First-principles data

ordered Ga<sub>0.875</sub>Al<sub>0.125</sub>As (F-43m), Ti<sub>i</sub>, an ordered alloy | r2SCAN | Bader charge of the Ti atom (defect charge +2) 1.27 e | Bader charge of the Ti atom (defect charge +1) 1.11 e